Simulation summary

* [Ga(NH2OH)(H2O)5]³⁺(aq), octahedral, singlet, ligand bound by 1 O on N, protonated at amine N; ligand, in any protonation state: hydroxylamine: ωB97M-V/SMD//B3LYP-D4 with no outer waters q_IAO(Ga) 1.40 e, partial charge of the coordinated NH2OH group in the intrinsic atomic orbital basis 0.35 e, IAO group charge averaged over the water ligands 0.25 e, intrinsic atomic orbital (IAO) charge of the most positive hydrogen 0.457 e
* [Ga(C6H5O7)(H2O)3]⁰(aq), octahedral, singlet, ligand bound by 1 alcohol O and 2 carboxyl O, protonated at carboxyl O; ligand, in any protonation state: citrate: ωB97M-V/SMD//B3LYP-D4 with no outer waters q_IAO(Ga) 1.32 e, intrinsic atomic orbital charge on the citrate ligand -2.02 e, IAO group charge averaged over the water ligands 0.23 e, intrinsic atomic orbital (IAO) charge of the most positive hydrogen 0.451 e
* aqueous [Ga(H2P2O7)(H2O)4]⁺, octahedral, singlet, ligand bound by 2 phosphoryl O, protonated at phosphoryl O ×2; ligand, in any protonation state: pyrophosphate: ωB97M-V/SMD//B3LYP-D4 with no outer waters q_IAO(Ga) 1.35 e, partial charge of the coordinated H2P2O7 group in the intrinsic atomic orbital basis -1.26 e, IAO group charge averaged over the water ligands 0.23 e, intrinsic atomic orbital (IAO) charge of the most positive hydrogen 0.454 e